[GGA-PBEsol] Ca5Sb3 (space group P63/mcm), (11-22) surface: work function φ = 3.13 eV
[QSGW] tetragonal Sn2HgMgAs4 (space group I-4, No. 82): theoretical band gap = 0.56 eV
[r²SCAN+rVV10] chalcopyrite ZnSiAs2 (space group I-42d): enthalpy of formation = -0.27 eV atom⁻¹ [measured: formation enthalpy -92.9 kJ/mol]
[HSE06] A-type Y2O3 (space group P-3m1): theoretical minimum vertical gap between the valence and conduction bands = 6.03 eV [measured: Y2O3 (Ia-3): band gap 5.6 eV (approximate)]
[r²SCAN] orthorhombic Pd2La3Ge2 (space group Immm, No. 71): shear modulus of elasticity = 13 GPa, Young's modulus = 36 GPa
[r²SCAN] cubic NbYSrBaO6 (space group F-43m, No. 216), (210) surface: surface energy per unit area = 1.24 J/m²
[r²SCAN] scheelite-type MoBaO4: ion-clamped dielectric constant (r²SCAN) = 3.38
[r²SCAN] cubic Co21Mn2B6 (space group Fm-3m, No. 225): shear modulus of elasticity = 89 GPa, Young's modulus = 233 GPa